Calculated properties

ZrWTi3C5 (R3m), neutral carbon vacancy (V_C) (site 1 of 5), 40-atom supercell / HSE06 / density of states within about 0.4 eV of the Fermi level 0.209 states/eV per atom
TiMo3S7Te (P3m1), neutral Mo-on-S antisite (site 6 of 7), 36-atom cell / rVV10 / density of states within about 0.4 eV of the Fermi level 0.376 states/eV per atom / spin polarisation near the Fermi level 33.77 % / net spin moment of the cell 3.882 μB / largest spin moment on one atom 1.646 μB
Hf2CoNi2Si4 (P3m1), neutral hafnium vacancy (V_Hf) (next to 3 Co), 36-atom supercell / PBEsol / density of states within about 0.4 eV of the Fermi level 0.530 states/eV per atom
RuPtAl2 (P4/mmm), Au substituting for Pt, 1 in 8 / HSE06 / density of states within about 0.4 eV of the Fermi level 0.125 states/eV per atom
YCoGe (P4/nmm) / HSE06 / density of states within about 0.4 eV of the Fermi level 0.328 states/eV per atom
Cu2Al (I4_1/amd) / r2SCAN / density of states within about 0.4 eV of the Fermi level 0.233 states/eV per atom
Co5Te6 (R-3) / PBEsol / density of states within about 0.4 eV of the Fermi level 0.782 states/eV per atom / shear modulus (Hill average) 55.40 GPa / Young's modulus (Hill average) 143.2 GPa / elastic constant C11 196.4 GPa / elastic constant C12 81.95 GPa / elastic constant C13 78.15 GPa
α-ZrCr2, tungsten-for-zirconium substitution (W_Zr), 1 in every 8 substituted / PBEsol (remark: doubtful: the average over energy may be far from the value at the Fermi level itself, and can even change the other way) / density of states within about 0.4 eV of the Fermi level 0.791 states/eV per atom